DFT results

Within r2SCAN, an O atom (bonded to 1 In, 1 Ga and 1 Zn at 1.85 to 2.02 Å) in low-density amorphous InGaZnO$_{4}$ (4.75 g/cm³) (quenched structure 6, no defects) (remark: such values missed their lab check; a learned potential made the glass) is found to have a ¹⁷O C_Q of 5.51 MHz and a quadrupolar asymmetry of 0.37.
Within PBEsol, vacancy-compensated Gd-doped Pca2₁ ZrO$_{2}$, Gd on 12.5% of cation sites and vacancies on 3.12% of O sites (zero stress, single Zr$_{28}$Gd$_{4}$O$_{62}$ SQS, single domain, axis 1 ∥ long axis, axis 3 ∥ P (fluorite reference)) (remark: not checked against measurements; a more distorted form of the stress-free polar phase is lower) is found to have an elastic stiffness C$_{44}$ of 65 GPa, an elastic stiffness C$_{55}$ of 63 GPa and an elastic stiffness C$_{66}$ of 93 GPa.
Within LDA, a single layer of SnS-type GeSe (strained by -2% along zigzag and clamped along armchair, atoms relaxed from a polar structure) (remark: not checked against measurements) is found to have a computed E$_{g}$ of 0.5 eV.
Vacancy-mediated migration of gallium in AlNi in Pm$\bar{3}$m (occupying the Ni lattice site, associated with a missing Ni atom) was studied in r2SCAN, where its q$_{Bader}$(Ga) at the transition state equals -1.15 e, its transition-state gallium magnetic moment equals 0.0 μB, its saddle-point relaxation volume equals 10.4 Å³, its closest Ga-Al contact in the saddle-point configuration equals 2.57 angstrom and its closest Ga-Ni contact in the saddle-point configuration equals 2.60 angstrom.